Computed values

TASK run on C_O + H near the a-Al2O3/bixbyite-In2O3(001) interface, 6.2 Å into the bixbyite In2O3 from interface 1 (remark: one site in one model; includes a wider rearrangement of the stack; the same calculation in HSE06 missed its lab check) finished: E(+3/-1) − EV in bixbyite In2O3 = 1.67 eV